According to r2SCAN, ordered Mg$_{0.8}$Hg$_{0.2}$S in I$\bar{4}$, no. 82 has an E$_f$ of -1.4 eV atom⁻¹.
At the r2SCAN level, MgCdPtO$_4$ in P1, no. 1 shows an E$_f$ of -1.5 eV atom⁻¹.
According to r2SCAN, Nd$_5$Er$_9$Pt$_6$ in Cm, no. 8 has an E$_f$ of -0.9 eV atom⁻¹.
According to HSE06+D3, Cs$_4$Mg$_3$As$_2$S$_2$ in Cccm, no. 66 has an E$_f$ of -1.0 eV atom⁻¹.
According to r²SCANh, La2InAlO6 in P21/c has an E$_f$ of -3.2 eV atom⁻¹.
At the r²SCAN+rVV10 level, MgHf(BO3)2 in R-3 shows an E$_f$ of -3.1 eV atom⁻¹.
According to r²SCAN+rVV10, Cs2TcO3F3 in P63mc has an E$_f$ of -2.4 eV atom⁻¹.
According to r2SCAN, TaCrMnSi$_6$ in I4mm, no. 107 has an E$_f$ of -0.2 eV atom⁻¹.
According to r²SCAN+rVV10, ScGaTeO6 in P321 has an E$_f$ of -2.3 eV atom⁻¹.
According to r2SCAN, FeIrSi in Pnma, no. 62 has an E$_f$ of -0.4 eV atom⁻¹.
According to r²SCAN+rVV10, CsLi$_3$Ba$_4$As$_3$ in P$\bar{6}$m2, no. 187 has an E$_f$ of -1.0 eV atom⁻¹.
According to r2SCAN, SnTe$_2$ (tin ditelluride) in Pa$\bar{3}$, no. 205 has an E$_f$ of -0.1 eV atom⁻¹.
According to r²SCAN+U, Lu3CuO6 in P-1 has an E$_f$ of -3.1 eV atom⁻¹.
According to r²SCAN+rVV10, KCu2NbSe4 in Ama2 has an E$_f$ of -0.8 eV atom⁻¹.
At the r2SCAN level, SrCN$_2$ (strontium cyanamide) in R$\bar{3}$c, no. 167 (no spin) shows an E$_f$ of -0.9 eV atom⁻¹. Measurements on SrCN2 (phase not stated) find a formation enthalpy of -72.5 kcal/mol, or -0.786 eV/atom (298 K).
According to r2SCAN, KGdH$_4$ in Pnma, no. 62 has an E$_f$ of -0.5 eV atom⁻¹.